RhLiRb₂H₆ (space group P3̄m1, #164), (112̄0) slab, 5.9 Å film by DFT (LDA) -> electron affinity 1.6 eV
ZrMgN₂, (001) film, about 11 Å thick ({11-20} on the underlying hexagonal axes), with Ca for the outermost Mg by DFT (r2SCAN) -> electron affinity 1.4 eV
zinc blende aluminium arsenide (space group F4̄3m, #216), (110) slab, 12.1 Å film by PBEsol+D3(BJ) -> electron affinity 4.4 eV; vs measured: AlAs (F-43m): electron affinity = 3.5 eV (approximate value)
TlCsO₂ (space group R3̄m, #166), (112̄0) slab, 5.3 Å film by revTPSS -> electron affinity 2.1 eV
TlSrO₂Br (space group P2₁/m, #11), (010) slab, 4.4 Å film by hybrid DFT (HSE06) -> electron affinity 2.8 eV
Bi₅SbS₂Te₇ (space group Cm, #8), sheet, 2 layers by rVV10 -> electron affinity 4.8 eV
Y₂OS₂ (space group P2₁/c, #14), (001) slab, 6.7 Å film by DFT (r2SCAN) -> electron affinity 3.4 eV
CdCaBaPAs (space group Cmc2₁, #36), (100) slab, 8.7 Å film by DFT (r2SCAN) -> electron affinity 2.7 eV